Relaxed structures from a DFT study of atomic Al adsorbed on Al-terminated Al3Ti(110) precovered with 10.7 C per nm²

They can include metastable forms and reference structures, such as a clean host or a free molecule. Learned potentials proposed many of the starting structures, and made any amorphous part.

A slab (Al66C15Ti18), relaxed in rev-vdW-DF2 with the first 48 atoms held:
99
Lattice="10.842 0 0 -2.7105 12.9145 0 0 0 22.5" pbc="T T F"
Al 1.355 2.152 6
Al 4.066 2.152 6
Al 6.776 2.152 6
Al 9.487 2.152 6
Al -1.355 6.457 6
Al 1.355 6.457 6
Al 4.066 6.457 6
Al 6.776 6.457 6
Al -1.355 10.762 6
Al 1.355 10.762 6
Al 4.066 10.762 6
Al 6.776 10.762 6
Al 0 0 7.355
Ti 2.711 0 7.355
Al 5.421 0 7.355
Ti 8.132 0 7.355
Ti 0 4.305 7.355
Al 2.71 4.305 7.355
Ti 5.421 4.305 7.355
Al 8.132 4.305 7.355
Al 0 8.61 7.355
Ti 2.711 8.61 7.355
Al 5.421 8.61 7.355
Ti 8.131 8.61 7.355
Al 1.355 2.152 8.71
Al 4.066 2.152 8.71
Al 6.776 2.152 8.71
Al 9.487 2.152 8.71
Al -1.355 6.457 8.71
Al 1.355 6.457 8.71
Al 4.066 6.457 8.71
Al 6.776 6.457 8.71
Al -1.355 10.762 8.71
Al 1.355 10.762 8.71
Al 4.066 10.762 8.71
Al 6.776 10.762 8.71
Ti 0 0 10.066
Al 2.711 0 10.066
Ti 5.421 0 10.066
Al 8.132 0 10.066
Al 0 4.305 10.066
Ti 2.71 4.305 10.066
Al 5.421 4.305 10.066
Ti 8.132 4.305 10.066
Ti 0 8.61 10.066
Al 2.711 8.61 10.066
Ti 5.421 8.61 10.066
Al 8.131 8.61 10.066
Al 4.101 2.213 11.326
Al -1.384 10.643 11.306
Al 1.275 10.724 11.261
Al 4.028 10.667 11.304
Al 6.699 10.736 11.265
Al 6.811 2.136 11.392
Al 9.528 2.218 11.379
Al 6.67 6.495 11.445
Al 1.457 2.181 11.457
C 9.447 4.36 11.545
Al 1.304 6.47 11.505
Al 3.982 6.56 11.502
Al 9.409 6.569 11.539
Ti 5.533 4.18 12.713
Al 7.127 12.85 12.711
Al 1.711 12.853 12.665
C 2.979 1.331 12.902
C 8.435 1.392 12.939
Ti 0.129 4.125 12.921
Al 5.299 8.562 12.896
Ti 2.715 9.031 12.942
Ti 8.13 8.999 12.929
Ti -1.048 12.659 12.884
Ti 4.39 12.689 12.878
Al 2.733 4.462 12.978
Al -0.127 8.549 12.954
Al 8.189 4.428 13.232
C 6.647 5.709 13.389
C 1.194 5.72 13.489
C 3.83 7.331 13.509
C 9.243 7.276 13.525
C -1.349 10.563 13.482
C 4.051 10.623 13.477
Al 6.974 2.152 14.112
C 5.685 0.633 14.231
Al 1.59 2.094 14.184
C 4.244 4.093 14.233
C 0.275 0.572 14.273
Al 4.255 2.126 14.313
C 1.28 8.874 14.299
C 6.688 8.874 14.269
Al 9.714 2.097 14.414
Al 0.523 10.674 14.373
Al 5.913 10.669 14.385
C 9.675 4.072 14.501
Al 4.89 5.961 14.501
Al 2.096 7.098 14.526
Al 7.478 7.079 14.523
Al -0.538 5.969 14.604
Al 2.858 11.634 14.916
Al 8.282 11.556 14.917

A slab (Al66C15Ti18), relaxed in rev-vdW-DF2 with the first 48 atoms held:
99
Lattice="10.842 0 0 -2.7105 12.9145 0 0 0 22.5" pbc="T T F"
Al 1.355 2.152 6
Al 4.066 2.152 6
Al 6.776 2.152 6
Al 9.487 2.152 6
Al -1.355 6.457 6
Al 1.355 6.457 6
Al 4.066 6.457 6
Al 6.776 6.457 6
Al -1.355 10.762 6
Al 1.355 10.762 6
Al 4.066 10.762 6
Al 6.776 10.762 6
Al 0 0 7.355
Ti 2.711 0 7.355
Al 5.421 0 7.355
Ti 8.132 0 7.355
Ti 0 4.305 7.355
Al 2.71 4.305 7.355
Ti 5.421 4.305 7.355
Al 8.132 4.305 7.355
Al 0 8.61 7.355
Ti 2.711 8.61 7.355
Al 5.421 8.61 7.355
Ti 8.131 8.61 7.355
Al 1.355 2.152 8.71
Al 4.066 2.152 8.71
Al 6.776 2.152 8.71
Al 9.487 2.152 8.71
Al -1.355 6.457 8.71
Al 1.355 6.457 8.71
Al 4.066 6.457 8.71
Al 6.776 6.457 8.71
Al -1.355 10.762 8.71
Al 1.355 10.762 8.71
Al 4.066 10.762 8.71
Al 6.776 10.762 8.71
Ti 0 0 10.066
Al 2.711 0 10.066
Ti 5.421 0 10.066
Al 8.132 0 10.066
Al 0 4.305 10.066
Ti 2.71 4.305 10.066
Al 5.421 4.305 10.066
Ti 8.132 4.305 10.066
Ti 0 8.61 10.066
Al 2.711 8.61 10.066
Ti 5.421 8.61 10.066
Al 8.131 8.61 10.066
Al 6.795 6.455 11.245
Al 1.353 2.078 11.313
Al 4.029 6.526 11.289
Al 1.322 10.728 11.291
Al 4.097 10.732 11.305
Al 6.717 2.189 11.428
Al 6.791 10.624 11.431
Al -1.351 10.653 11.425
Al 9.486 2.063 11.528
Al 4.006 2.155 11.528
C 9.502 4.273 11.549
Al 1.295 6.545 11.498
Al -1.405 6.701 11.64
Al 5.525 8.223 12.699
Ti 0.313 4.193 12.815
Ti 2.875 8.855 12.781
Ti -0.153 12.653 12.83
Ti 5.539 4.599 12.925
Al 2.63 12.524 12.912
Ti 5.34 12.551 12.875
Al 8.027 12.753 12.928
Al 2.929 4.986 13.065
Al -0.145 8.719 13.096
C 6.884 3.169 13.265
Al 8.394 4.376 13.259
C 3.974 6.902 13.329
C 3.849 10.668 13.332
C 9.36 1.187 13.387
C 6.878 11.157 13.438
C -0.816 10.727 13.493
C 1.233 5.827 13.565
C 9.277 7.393 13.647
Al 2.322 2.315 13.731
C 3.965 3.424 13.739
Ti 8.104 9.649 13.943
Al 5.351 2.149 14.094
Al 7.448 6.843 14.063
C 1.495 8.819 14.198
C 6.448 0.549 14.434
C 1.343 0.666 14.359
Al 7.891 1.895 14.373
Al 1.209 10.711 14.421
Al -0.19 2.168 14.469
C 9.9 4.063 14.533
Al -0.473 5.989 14.585
C 6.354 8.439 14.568
Al 5.484 10.235 14.597
Al 2.276 7.107 14.69
Al 4.913 7.041 15.115
Al -1.456 11.757 15.181
Al 3.515 11.69 15.304

A slab (Al66C15Ti18), relaxed in rev-vdW-DF2 with the first 48 atoms held:
99
Lattice="10.842 0 0 -2.7105 12.9145 0 0 0 22.5" pbc="T T F"
Al 1.355 2.152 6
Al 4.066 2.152 6
Al 6.776 2.152 6
Al 9.487 2.152 6
Al -1.355 6.457 6
Al 1.355 6.457 6
Al 4.066 6.457 6
Al 6.776 6.457 6
Al -1.355 10.762 6
Al 1.355 10.762 6
Al 4.066 10.762 6
Al 6.776 10.762 6
Al 0 0 7.355
Ti 2.711 0 7.355
Al 5.421 0 7.355
Ti 8.132 0 7.355
Ti 0 4.305 7.355
Al 2.71 4.305 7.355
Ti 5.421 4.305 7.355
Al 8.132 4.305 7.355
Al 0 8.61 7.355
Ti 2.711 8.61 7.355
Al 5.421 8.61 7.355
Ti 8.131 8.61 7.355
Al 1.355 2.152 8.71
Al 4.066 2.152 8.71
Al 6.776 2.152 8.71
Al 9.487 2.152 8.71
Al -1.355 6.457 8.71
Al 1.355 6.457 8.71
Al 4.066 6.457 8.71
Al 6.776 6.457 8.71
Al -1.355 10.762 8.71
Al 1.355 10.762 8.71
Al 4.066 10.762 8.71
Al 6.776 10.762 8.71
Ti 0 0 10.066
Al 2.711 0 10.066
Ti 5.421 0 10.066
Al 8.132 0 10.066
Al 0 4.305 10.066
Ti 2.71 4.305 10.066
Al 5.421 4.305 10.066
Ti 8.132 4.305 10.066
Ti 0 8.61 10.066
Al 2.711 8.61 10.066
Ti 5.421 8.61 10.066
Al 8.131 8.61 10.066
Al 6.67 2.037 11.297
Al 1.297 10.738 11.273
Al 4.151 10.723 11.299
Al 4.03 2.051 11.38
Al 1.407 2.163 11.385
Al 4.031 6.539 11.441
Al -1.307 10.822 11.403
Al 6.821 10.824 11.385
Al 9.385 2.221 11.453
Al 6.707 6.389 11.464
Al 1.313 6.539 11.476
C 9.44 4.39 11.584
Al 9.438 6.663 11.628
Ti 5.631 4.01 12.706
Al 10.638 0.283 12.754
Al 2.799 4.51 12.755
Ti 0.188 4.159 12.888
Al 5.495 8.431 12.888
Ti 2.862 8.988 12.877
Al 2.63 12.311 12.867
Ti 5.324 12.656 12.857
Ti -0.114 12.802 12.884
Al -0.064 8.73 13.085
Ti 8.167 9.409 13.248
C 9.111 1.47 13.342
Al 8.308 4.422 13.41
C 1.3 5.755 13.404
C 3.959 7.274 13.416
C 4.032 10.672 13.361
C 7.045 11.463 13.412
C 6.665 5.625 13.496
C -0.867 10.659 13.542
C -1.5 7.401 13.601
Al 4.711 1.724 14.02
Al 7.381 2.096 13.998
Al 2.2 2.276 14.016
C 4.119 3.708 14.071
C 6.3 0.535 14.294
C 1.491 8.838 14.312
C 0.977 0.734 14.448
Al 4.807 5.763 14.416
Al 7.568 7.088 14.389
Al 2.272 7.056 14.506
C 6.674 8.777 14.48
Al 1.017 10.72 14.493
Al 10.348 2.225 14.646
C 9.905 4.186 14.619
Al -0.36 6.077 14.563
Al 5.756 10.478 14.635
Al -2.139 11.725 14.643
Al 3.521 11.687 15.252

A slab (Al66C15Ti18), relaxed in rev-vdW-DF2 with the first 48 atoms held:
99
Lattice="10.842 0 0 -2.7105 12.9145 0 0 0 22.5" pbc="T T F"
Al 1.355 2.152 6
Al 4.066 2.152 6
Al 6.776 2.152 6
Al 9.487 2.152 6
Al -1.355 6.457 6
Al 1.355 6.457 6
Al 4.066 6.457 6
Al 6.776 6.457 6
Al -1.355 10.762 6
Al 1.355 10.762 6
Al 4.066 10.762 6
Al 6.776 10.762 6
Al 0 0 7.355
Ti 2.711 0 7.355
Al 5.421 0 7.355
Ti 8.132 0 7.355
Ti 0 4.305 7.355
Al 2.71 4.305 7.355
Ti 5.421 4.305 7.355
Al 8.132 4.305 7.355
Al 0 8.61 7.355
Ti 2.711 8.61 7.355
Al 5.421 8.61 7.355
Ti 8.131 8.61 7.355
Al 1.355 2.152 8.71
Al 4.066 2.152 8.71
Al 6.776 2.152 8.71
Al 9.487 2.152 8.71
Al -1.355 6.457 8.71
Al 1.355 6.457 8.71
Al 4.066 6.457 8.71
Al 6.776 6.457 8.71
Al -1.355 10.762 8.71
Al 1.355 10.762 8.71
Al 4.066 10.762 8.71
Al 6.776 10.762 8.71
Ti 0 0 10.066
Al 2.711 0 10.066
Ti 5.421 0 10.066
Al 8.132 0 10.066
Al 0 4.305 10.066
Ti 2.71 4.305 10.066
Al 5.421 4.305 10.066
Ti 8.132 4.305 10.066
Ti 0 8.61 10.066
Al 2.711 8.61 10.066
Ti 5.421 8.61 10.066
Al 8.131 8.61 10.066
Al 6.662 2.039 11.306
Al 1.302 2.141 11.32
Al -1.363 10.716 11.344
Al 1.299 10.783 11.345
Al 4.009 10.759 11.297
Al 3.984 2.144 11.428
Al 9.41 2.27 11.395
Al 6.726 10.783 11.395
Al 1.344 6.538 11.496
Al 4.033 6.541 11.507
Al 6.713 6.478 11.46
C 9.465 4.425 11.565
Al -1.381 6.636 11.626
Al 10.37 0.164 12.69
Ti 5.683 4.099 12.744
Ti 2.795 8.948 12.797
Ti -0.476 12.75 12.787
Al 2.276 12.901 12.786
Ti 0.256 4.142 12.87
Al 5.361 8.58 12.951
Al -0.018 8.682 12.989
Ti 5.06 12.471 13.044
C 8.865 1.392 13.129
Al 2.9 4.439 13.062
Ti 8.138 9.242 13.138
C 3.501 1.275 13.276
Al 8.375 4.411 13.337
C 4.129 10.418 13.319
C 1.336 5.691 13.381
C 6.812 5.66 13.394
C 6.896 11.356 13.409
C 3.898 7.288 13.529
C -0.988 10.575 13.533
C -1.418 7.371 13.604
Al 7.283 2.052 13.984
Al 1.915 2.14 14.067
Al 0.975 10.74 14.116
C 4.439 4.069 14.336
C 6.157 0.496 14.399
C 0.683 0.646 14.39
Al 5.042 5.963 14.435
Al 4.743 2.103 14.497
Al 10.094 2.138 14.52
Al 7.68 7.037 14.452
Al 2.133 7.061 14.514
C 6.68 8.685 14.483
C 9.911 4.103 14.563
Al -2.318 11.622 14.594
Al -0.306 6.016 14.657
Al 5.755 10.386 14.781
Al 3.334 11.475 15.064

A slab (Al67C15Ti18), relaxed in rev-vdW-DF2 with the first 48 atoms held:
100
Lattice="10.842 0 0 -2.7105 12.9145 0 0 0 22.5" pbc="T T F"
Al 1.355 2.152 6
Al 4.066 2.152 6
Al 6.776 2.152 6
Al 9.487 2.152 6
Al -1.355 6.457 6
Al 1.355 6.457 6
Al 4.066 6.457 6
Al 6.776 6.457 6
Al -1.355 10.762 6
Al 1.355 10.762 6
Al 4.066 10.762 6
Al 6.776 10.762 6
Al 0 0 7.355
Ti 2.711 0 7.355
Al 5.421 0 7.355
Ti 8.132 0 7.355
Ti 0 4.305 7.355
Al 2.71 4.305 7.355
Ti 5.421 4.305 7.355
Al 8.132 4.305 7.355
Al 0 8.61 7.355
Ti 2.711 8.61 7.355
Al 5.421 8.61 7.355
Ti 8.131 8.61 7.355
Al 1.355 2.152 8.71
Al 4.066 2.152 8.71
Al 6.776 2.152 8.71
Al 9.487 2.152 8.71
Al -1.355 6.457 8.71
Al 1.355 6.457 8.71
Al 4.066 6.457 8.71
Al 6.776 6.457 8.71
Al -1.355 10.762 8.71
Al 1.355 10.762 8.71
Al 4.066 10.762 8.71
Al 6.776 10.762 8.71
Ti 0 0 10.066
Al 2.711 0 10.066
Ti 5.421 0 10.066
Al 8.132 0 10.066
Al 0 4.305 10.066
Ti 2.71 4.305 10.066
Al 5.421 4.305 10.066
Ti 8.132 4.305 10.066
Ti 0 8.61 10.066
Al 2.711 8.61 10.066
Ti 5.421 8.61 10.066
Al 8.131 8.61 10.066
Al 1.323 6.529 11.177
Al 4.037 2.101 11.322
Al 6.702 2.078 11.323
Al -1.418 10.68 11.337
Al 1.315 2.111 11.399
Al 9.468 6.472 11.353
Al 6.677 6.593 11.392
Al 1.337 10.755 11.439
Al 4.044 10.826 11.377
Al 6.733 10.786 11.388
Al 9.419 2.225 11.626
C 9.478 4.37 11.612
Al 3.999 6.58 11.789
C 2.279 5.44 12.504
Al 10.59 0.024 12.707
Al 5.032 0.136 12.73
Al 0.04 8.293 12.672
Ti 8.138 8.563 12.747
Ti 6.06 4.342 12.764
Ti 0.435 4.48 12.765
Ti 5.193 12.858 12.841
Ti -0.255 12.444 13.03
Al 3.152 3.755 13.105
Al 5.491 8.856 13.178
Ti 2.839 9.23 13.212
C -1.083 9.838 13.173
C 3.368 1.444 13.383
C 7.053 6.16 13.393
Al 8.604 4.831 13.497
C 4.44 10.665 13.468
C 9.315 1.488 13.597
C 1.521 11.269 13.562
C 4.117 7.517 13.692
Al 7.525 2.289 13.941
Al 2.393 6.696 14.07
C 6.269 0.738 14.297
C 4.733 4.168 14.256
C -1.827 12.626 14.348
Al 1.649 1.622 14.447
Al 4.891 2.202 14.449
C 1.008 8.017 14.408
C 7.08 9.279 14.463
C -0.564 4.812 14.55
Al 5.272 6.114 14.578
Al 0.394 9.953 14.596
Al -2.15 10.61 14.644
Al 5.984 10.921 14.724
Al 3.194 11.713 14.69
Al -0.609 6.784 14.879
Al -0.562 2.905 14.984
Al 7.558 7.378 15.134
Al 9.923 0.298 15.233

A slab (Al67C15Ti18), relaxed in rev-vdW-DF2 with the first 48 atoms held:
100
Lattice="10.842 0 0 -2.7105 12.9145 0 0 0 22.5" pbc="T T F"
Al 1.355 2.152 6
Al 4.066 2.152 6
Al 6.776 2.152 6
Al 9.487 2.152 6
Al -1.355 6.457 6
Al 1.355 6.457 6
Al 4.066 6.457 6
Al 6.776 6.457 6
Al -1.355 10.762 6
Al 1.355 10.762 6
Al 4.066 10.762 6
Al 6.776 10.762 6
Al 0 0 7.355
Ti 2.711 0 7.355
Al 5.421 0 7.355
Ti 8.132 0 7.355
Ti 0 4.305 7.355
Al 2.71 4.305 7.355
Ti 5.421 4.305 7.355
Al 8.132 4.305 7.355
Al 0 8.61 7.355
Ti 2.711 8.61 7.355
Al 5.421 8.61 7.355
Ti 8.131 8.61 7.355
Al 1.355 2.152 8.71
Al 4.066 2.152 8.71
Al 6.776 2.152 8.71
Al 9.487 2.152 8.71
Al -1.355 6.457 8.71
Al 1.355 6.457 8.71
Al 4.066 6.457 8.71
Al 6.776 6.457 8.71
Al -1.355 10.762 8.71
Al 1.355 10.762 8.71
Al 4.066 10.762 8.71
Al 6.776 10.762 8.71
Ti 0 0 10.066
Al 2.711 0 10.066
Ti 5.421 0 10.066
Al 8.132 0 10.066
Al 0 4.305 10.066
Ti 2.71 4.305 10.066
Al 5.421 4.305 10.066
Ti 8.132 4.305 10.066
Ti 0 8.61 10.066
Al 2.711 8.61 10.066
Ti 5.421 8.61 10.066
Al 8.131 8.61 10.066
Al 1.31 6.548 11.163
Al 6.696 2.079 11.326
Al -1.399 10.691 11.337
Al 1.319 2.138 11.397
Al 4.037 2.08 11.353
Al 9.474 6.489 11.361
Al 6.67 6.606 11.387
Al 4.045 10.795 11.395
Al 6.751 10.797 11.382
Al 1.365 10.714 11.489
Al 9.415 2.245 11.633
C 9.478 4.387 11.617
Al 3.995 6.677 11.811
C 2.281 5.521 12.515
Al 10.612 0.057 12.697
Al 0.083 8.325 12.697
Ti 8.133 8.595 12.745
Al 5.068 0.103 12.782
Ti 6.067 4.364 12.761
Ti 0.437 4.509 12.773
Ti 5.214 12.864 12.865
Al 3.165 3.829 13.068
Al 5.485 8.915 13.136
Ti -0.221 12.452 13.053
C -1.086 9.847 13.174
C 3.39 1.438 13.391
C 7.042 6.187 13.382
C 4.481 10.824 13.443
Al 8.603 4.865 13.5
C 9.323 1.512 13.606
C 4.104 7.623 13.74
Ti 2.911 9.517 13.652
C 1.532 11.26 13.657
Al 7.533 2.323 13.931
Al 2.369 6.82 14.033
C 4.728 4.217 14.243
C 6.279 0.795 14.313
C -1.816 12.656 14.34
Al 1.66 1.656 14.423
Al 4.89 2.249 14.431
C 0.946 8.044 14.495
C 7.062 9.313 14.452
C -0.568 4.833 14.556
Al 5.264 6.162 14.563
Al -2.184 10.646 14.625
Al 0.317 9.97 14.672
Al 5.931 10.918 14.847
Al -0.634 6.797 14.924
Al 3.268 11.832 14.908
Al -0.555 2.925 14.985
Al 7.542 7.412 15.128
Al 9.937 0.314 15.224

A slab (Al67C15Ti18), relaxed in rev-vdW-DF2 with the first 48 atoms held:
100
Lattice="10.842 0 0 -2.7105 12.9145 0 0 0 22.5" pbc="T T F"
Al 1.355 2.152 6
Al 4.066 2.152 6
Al 6.776 2.152 6
Al 9.487 2.152 6
Al -1.355 6.457 6
Al 1.355 6.457 6
Al 4.066 6.457 6
Al 6.776 6.457 6
Al -1.355 10.762 6
Al 1.355 10.762 6
Al 4.066 10.762 6
Al 6.776 10.762 6
Al 0 0 7.355
Ti 2.711 0 7.355
Al 5.421 0 7.355
Ti 8.132 0 7.355
Ti 0 4.305 7.355
Al 2.71 4.305 7.355
Ti 5.421 4.305 7.355
Al 8.132 4.305 7.355
Al 0 8.61 7.355
Ti 2.711 8.61 7.355
Al 5.421 8.61 7.355
Ti 8.131 8.61 7.355
Al 1.355 2.152 8.71
Al 4.066 2.152 8.71
Al 6.776 2.152 8.71
Al 9.487 2.152 8.71
Al -1.355 6.457 8.71
Al 1.355 6.457 8.71
Al 4.066 6.457 8.71
Al 6.776 6.457 8.71
Al -1.355 10.762 8.71
Al 1.355 10.762 8.71
Al 4.066 10.762 8.71
Al 6.776 10.762 8.71
Ti 0 0 10.066
Al 2.711 0 10.066
Ti 5.421 0 10.066
Al 8.132 0 10.066
Al 0 4.305 10.066
Ti 2.71 4.305 10.066
Al 5.421 4.305 10.066
Ti 8.132 4.305 10.066
Ti 0 8.61 10.066
Al 2.711 8.61 10.066
Ti 5.421 8.61 10.066
Al 8.131 8.61 10.066
Al 4.035 2.165 11.338
Al 6.707 10.829 11.341
Al 1.373 2.083 11.405
Al 6.65 2.129 11.404
Al 9.397 6.484 11.421
Al 1.295 10.738 11.404
Al -1.415 10.83 11.375
Al 4.027 10.758 11.41
Al 9.403 2.051 11.473
Al 1.29 6.371 11.488
Al 6.656 6.511 11.456
Al 3.979 6.591 11.549
C 9.473 4.197 11.594
Ti 5.421 4.246 12.597
Al 2.174 12.9 12.638
Al -0.162 8.613 12.786
Ti 8.084 8.904 12.815
Ti 5.083 12.836 12.828
Al 2.676 4.29 12.883
Al 7.828 12.855 12.914
C 3.305 1.177 13.016
Al 8.05 4.331 13.04
Al 5.264 8.682 13.025
Ti 0.007 3.873 13.107
C 9.212 7.249 13.248
Ti 2.622 9.279 13.302
C 9.145 1.37 13.422
C 6.609 5.674 13.401
C -1.35 10.361 13.384
C 1.158 5.494 13.472
Ti -0.329 12.26 13.544
C 3.863 7.395 13.555
C 4.426 10.578 13.564
C 1.502 11.165 13.636
Al 1.864 1.954 14.106
C 6.16 0.691 14.236
Al 4.686 2.121 14.168
C 4.203 4.037 14.192
C 6.798 8.723 14.3
Al 7.556 2.111 14.444
Al 2.219 6.864 14.368
Al 6.275 10.608 14.447
Al 4.888 5.929 14.456
Al -0.34 6.49 14.479
Al 7.638 6.942 14.479
C 0.919 8.291 14.521
C 0.84 0.312 14.628
Al 3.185 11.673 14.66
Al 0.262 10.086 14.912
Al 10.289 1.728 15.025
Al -2.195 11.292 15.191
Al 9.157 4.102 15.465

A slab (Al67C15Ti18), relaxed in rev-vdW-DF2 with the first 48 atoms held:
100
Lattice="10.842 0 0 -2.7105 12.9145 0 0 0 22.5" pbc="T T F"
Al 1.355 2.152 6
Al 4.066 2.152 6
Al 6.776 2.152 6
Al 9.487 2.152 6
Al -1.355 6.457 6
Al 1.355 6.457 6
Al 4.066 6.457 6
Al 6.776 6.457 6
Al -1.355 10.762 6
Al 1.355 10.762 6
Al 4.066 10.762 6
Al 6.776 10.762 6
Al 0 0 7.355
Ti 2.711 0 7.355
Al 5.421 0 7.355
Ti 8.132 0 7.355
Ti 0 4.305 7.355
Al 2.71 4.305 7.355
Ti 5.421 4.305 7.355
Al 8.132 4.305 7.355
Al 0 8.61 7.355
Ti 2.711 8.61 7.355
Al 5.421 8.61 7.355
Ti 8.131 8.61 7.355
Al 1.355 2.152 8.71
Al 4.066 2.152 8.71
Al 6.776 2.152 8.71
Al 9.487 2.152 8.71
Al -1.355 6.457 8.71
Al 1.355 6.457 8.71
Al 4.066 6.457 8.71
Al 6.776 6.457 8.71
Al -1.355 10.762 8.71
Al 1.355 10.762 8.71
Al 4.066 10.762 8.71
Al 6.776 10.762 8.71
Ti 0 0 10.066
Al 2.711 0 10.066
Ti 5.421 0 10.066
Al 8.132 0 10.066
Al 0 4.305 10.066
Ti 2.71 4.305 10.066
Al 5.421 4.305 10.066
Ti 8.132 4.305 10.066
Ti 0 8.61 10.066
Al 2.711 8.61 10.066
Ti 5.421 8.61 10.066
Al 8.131 8.61 10.066
Al 6.641 2.05 11.33
Al 3.974 10.749 11.317
Al -1.411 10.839 11.312
Al 6.672 10.776 11.291
Al 4.009 2.153 11.373
Al 9.426 6.501 11.426
Al 1.283 10.73 11.42
Al 1.384 2.07 11.481
Al 1.378 6.374 11.452
Al 6.679 6.579 11.508
Al 9.337 2.148 11.603
Al 4.049 6.642 11.588
C 9.444 4.264 11.677
Ti 5.742 4.245 12.711
Ti 8.171 8.893 12.674
Al 7.778 12.816 12.683
Al 2.066 12.888 12.668
Al -0.079 8.483 12.789
Ti 4.989 12.701 12.788
Al 2.824 4.252 12.867
Al 5.416 8.877 13.05
C 3.114 1.161 13.164
Ti 0.129 4.034 13.168
C -1.195 10.174 13.219
C 9.189 7.186 13.334
Ti 2.672 9.273 13.259
C 4.431 10.706 13.347
C 1.384 5.564 13.362
Al 8.394 4.854 13.505
C 6.668 5.872 13.531
C 4.017 7.526 13.556
Ti -0.396 12.139 13.597
C 1.52 11.121 13.655
Al 7.402 2.223 13.878
C 6.12 0.688 14.118
C 4.33 4.063 14.145
Al 1.358 1.702 14.183
Al 4.591 2.123 14.178
Al 2.378 6.888 14.376
Al 4.906 5.961 14.456
Al -0.205 6.414 14.486
C 0.98 8.215 14.527
C 6.978 9.232 14.457
C -2.174 12.754 14.499
Al 7.56 7.292 14.589
Al 3.185 11.688 14.743
Al 8.47 10.685 14.782
C 9.836 4.64 14.852
Al 0.329 10.001 14.908
Al 5.654 10.707 14.985
Al 9.503 0.209 15.142
Al 9.683 2.827 15.373

A slab (Al66C15Ti18), relaxed in rev-vdW-DF2 with the first 48 atoms held:
99
Lattice="10.842 0 0 -2.7105 12.9145 0 0 0 22.5" pbc="T T F"
Al 1.355 2.152 6
Al 4.066 2.152 6
Al 6.776 2.152 6
Al 9.487 2.152 6
Al -1.355 6.457 6
Al 1.355 6.457 6
Al 4.066 6.457 6
Al 6.776 6.457 6
Al -1.355 10.762 6
Al 1.355 10.762 6
Al 4.066 10.762 6
Al 6.776 10.762 6
Al 0 0 7.355
Ti 2.711 0 7.355
Al 5.421 0 7.355
Ti 8.132 0 7.355
Ti 0 4.305 7.355
Al 2.71 4.305 7.355
Ti 5.421 4.305 7.355
Al 8.132 4.305 7.355
Al 0 8.61 7.355
Ti 2.711 8.61 7.355
Al 5.421 8.61 7.355
Ti 8.131 8.61 7.355
Al 1.355 2.152 8.71
Al 4.066 2.152 8.71
Al 6.776 2.152 8.71
Al 9.487 2.152 8.71
Al -1.355 6.457 8.71
Al 1.355 6.457 8.71
Al 4.066 6.457 8.71
Al 6.776 6.457 8.71
Al -1.355 10.762 8.71
Al 1.355 10.762 8.71
Al 4.066 10.762 8.71
Al 6.776 10.762 8.71
Ti 0 0 10.066
Al 2.711 0 10.066
Ti 5.421 0 10.066
Al 8.132 0 10.066
Al 0 4.305 10.066
Ti 2.71 4.305 10.066
Al 5.421 4.305 10.066
Ti 8.132 4.305 10.066
Ti 0 8.61 10.066
Al 2.711 8.61 10.066
Ti 5.421 8.61 10.066
Al 8.131 8.61 10.066
Al 1.365 6.546 11.153
Al 4.042 2.104 11.309
Al 6.704 2.083 11.322
Al 9.466 6.451 11.328
Al -1.427 10.678 11.335
Al 6.692 6.573 11.391
Al 1.343 10.747 11.427
Al 4.054 10.823 11.362
Al 6.756 10.805 11.396
Al 1.326 2.087 11.489
Al 9.453 2.203 11.64
C 9.473 4.371 11.588
Al 4.029 6.534 11.762
C 2.335 5.408 12.441
Al 5.022 0.128 12.711
Ti 0.441 4.588 12.685
Al 0.043 8.168 12.695
Ti 8.156 8.554 12.701
Ti 6.076 4.307 12.771
Ti 5.194 12.869 12.864
Ti -0.247 12.438 12.999
Al 3.1 3.683 13.14
Ti 2.864 9.139 13.123
C -1.034 9.75 13.126
Al 5.518 8.778 13.173
Al 7.811 12.887 13.174
C 3.32 1.435 13.429
C 7.084 6.134 13.396
C 4.446 10.565 13.419
Al 8.633 4.787 13.504
C 1.54 11.243 13.516
C 9.315 1.534 13.593
C 4.142 7.461 13.67
Al 7.543 2.272 13.983
Al 2.434 6.621 14.05
C 4.721 4.138 14.242
C 6.274 0.705 14.28
C 1.055 7.943 14.399
Al 6.143 10.944 14.409
C -1.59 12.388 14.446
Al 4.884 2.173 14.46
C -0.493 4.733 14.508
C 7.138 9.227 14.47
Al -0.303 2.773 14.625
Al 5.293 6.077 14.57
Al 0.458 9.899 14.552
Al 3.227 11.648 14.604
Al -2.043 10.46 14.715
Al 1.797 1.302 14.859
Al -0.538 6.691 14.938
Al 7.627 7.33 15.108
